Simulation summary

compound; space group; system; functional; remark; VBM depth below vacuum [eV]; lab value
orthorhombic PtK2S2; Immm; (010) facet, thickness t = 13.7 Å; LAK; -; 4.22; -
monoclinic AlGa3P2As2; Cm; (010) facet, thickness t = 7.9 Å; HSE06@PBE; -; 5.65; -
wurtzite AlP; -; (11-20) facet, thickness t = 11.7 Å; PBE+rVV10L; -; 5.78; -
monoclinic AgP2; P21/c; (001) facet, thickness t = 18.1 Å; HSE06@PBE; -; 5.51; -
trigonal Cd2HgS2Se; P3m1; (11-20) facet, thickness t = 8.5 Å; HSE; -; 6.33; -
hexagonal delafossite ScCuO2; -; (11-20) facet, thickness t = 6.4 Å; GGA-PBEsol; -; 4.41; -
orthorhombic Ga2InN3; Cmc21; (100) facet, thickness t = 9.9 Å; HSE06@PBE; -; 6.85; -
H4CdZnO4; P2/m; sheet, 1 layer; r²SCAN+D3(BJ); -; 4.31; -
rock-salt NaBr; -; (001) facet, thickness t = 11.9 Å; AM05; -; 6.19; -
Sn4S5Se3; -; two-dimensional structure; HSE; doubtful; 6.71; -
rhombohedral GaP; R-3m; (0001) facet, thickness t = 6.3 Å; LDA; -; 4.82; GaP (F-43m): ionisation energy = 5.83 eV (photothreshold)
hexagonal CaFCl; P63/mmc; (11-20) facet, thickness t = 7.8 Å; r²SCAN; -; 7.42; -